Simulation summary

1. Mg31ZnO32 in Pm-3m: r2SCAN shifted to the HSE06 gap n(0) 1.69, electronic dielectric constant 2.87, index of refraction at 589 nm 1.71, V-number 66, lowest photon energy with direct absorption coefficient α_dir ≥ 1 μm⁻¹ 6.41 eV, calculated blueshift of the absorption onset from the bandgap 0.09 eV
2. K2Pu3Cl8 in C2/m: r2SCAN+rVV10 shifted to the HSE06 gap n(0) 2.93, electronic dielectric constant 8.56, index of refraction at 589 nm 1.50, long-wavelength Δn 1.843, Δn(589 nm) 0.615, lowest photon energy with direct absorption coefficient α_dir ≥ 1 μm⁻¹ 0.52 eV
3. BiMn(BO3)2 in P-1: r2SCAN+U shifted to the HSE06 gap n(0) 2.08, electronic dielectric constant 4.31, index of refraction at 589 nm 2.16, long-wavelength Δn 0.219, Δn(589 nm) 0.277, lowest photon energy with direct absorption coefficient α_dir ≥ 1 μm⁻¹ 2.69 eV
4. h-TbInO3: r2SCAN shifted to the HSE06 gap n(0) 1.96, electronic dielectric constant 3.82, index of refraction at 589 nm 2.00, long-wavelength Δn 0.014, Δn(589 nm) 0.017, V-number 28
5. NaBeScTe3 in Cmcm: r2SCAN+rVV10 shifted to the HSE06 gap n(0) 2.80, electronic dielectric constant 7.84, index of refraction at 589 nm 3.34, long-wavelength Δn 0.294, Δn(589 nm) 0.559, lowest photon energy with direct absorption coefficient α_dir ≥ 1 μm⁻¹ 1.68 eV
6. AuRhS2 in P2/c: r2SCAN shifted to the HSE06 gap n(0) 3.64, electronic dielectric constant 13.3, index of refraction at 589 nm 4.64, long-wavelength Δn 0.384, Δn(589 nm) 1.021, lowest photon energy with direct absorption coefficient α_dir ≥ 1 μm⁻¹ 1.04 eV
7. Cs4Zn2PbSn in Amm2: r2SCAN shifted to the HSE06 gap n(0) 3.18, electronic dielectric constant 10.1, index of refraction at 589 nm 3.29, long-wavelength Δn 0.749, Δn(589 nm) 1.039, lowest photon energy with direct absorption coefficient α_dir ≥ 1 μm⁻¹ 0.99 eV
8. Li2Ni3SbO8 in R-3: r2SCAN+U shifted to the HSE06 gap n(0) 2.25, electronic dielectric constant 5.07, index of refraction at 589 nm 2.46, long-wavelength Δn 0.015, Δn(589 nm) 0.004, lowest photon energy with direct absorption coefficient α_dir ≥ 1 μm⁻¹ 2.59 eV
9. RbScPo2 in R-3m: r2SCAN+rVV10 shifted to the HSE06 gap n(0) 2.81, electronic dielectric constant 7.88, index of refraction at 589 nm 3.61, long-wavelength Δn 0.298, Δn(589 nm) 0.914, lowest photon energy with direct absorption coefficient α_dir ≥ 1 μm⁻¹ 1.90 eV
10. PbMg(SO4)2 in C2/m: r2SCAN shifted to the HSE06 gap+SOC n(0) 1.72, electronic dielectric constant 2.94, index of refraction at 589 nm 1.74, long-wavelength Δn 0.035, Δn(589 nm) 0.036, V-number 46
11. vlasovite (Na2ZrSi4O11) in C2/c: r2SCAN shifted to the HSE06 gap n(0) 1.60, electronic dielectric constant 2.55, index of refraction at 589 nm 1.61, long-wavelength Δn 0.019, Δn(589 nm) 0.021, V-number 59; vs measured: refractive index 1.623 (monoclinic, at 589 nm), size of the birefringence 0.02 (vlasovite)
12. LaScS3 in Pnma: r2SCAN shifted to the HSE06 gap n(0) 2.58, electronic dielectric constant 6.64, index of refraction at 589 nm 2.77, long-wavelength Δn 0.043, Δn(589 nm) 0.058, V-number 10
13. Rb3Bi(PO4)2 in P-3m1: r2SCAN shifted to the HSE06 gap+SOC n(0) 1.72, electronic dielectric constant 2.95, index of refraction at 589 nm 1.75, long-wavelength Δn 0.012, Δn(589 nm) 0.014, V-number 35
14. FrAgAu2S2 in C2/m: r2SCAN+rVV10 shifted to the HSE06 gap n(0) 2.36, electronic dielectric constant 5.58, index of refraction at 589 nm 2.53, long-wavelength Δn 0.236, Δn(589 nm) 0.331, lowest photon energy with direct absorption coefficient α_dir ≥ 1 μm⁻¹ 2.62 eV
15. Li3Ir2H9 in P63/mmc: r2SCAN shifted to the HSE06 gap n(0) 2.16, electronic dielectric constant 4.65, index of refraction at 589 nm 2.26, long-wavelength Δn 0.253, Δn(589 nm) 0.252, V-number 13
16. BePo in P63mc: r2SCAN+rVV10 shifted to the HSE06 gap n(0) 2.84, electronic dielectric constant 8.07, index of refraction at 589 nm 3.09, long-wavelength Δn 0.034, Δn(589 nm) 0.048, lowest photon energy with direct absorption coefficient α_dir ≥ 1 μm⁻¹ 2.63 eV